Simulation summary

At the LC-ωPBE level, an As3≡Ga• dangling bond near the HfO2/GaAs(110) interface (1.0 Å into the GaAs from interface 2, the lower (110) face of GaAs against HfO2, total charge 0, reaction: Ga• + NH3 → Ga-NH2 + H) (remark: one path at one site in one model; the released atom ends up bonded, not free; not checked against measurements) shows a reverse barrier of 1.20 eV.

According to r2SCAN, a threefold-coordinated Si atom with one dangling bond and three Si neighbours, near the interface between SiO2 and Si(001) (0.7 Å into the Si from interface 2, total charge 0, reaction: Si-H → bare Si + H in a nearby bond) (remark: one path at one site in one model; the products have a lower arrangement; the same calculation in HSE06 missed its lab check) has a reverse barrier of 0.29 eV and a reaction energy (final less initial state) of 1.95 eV.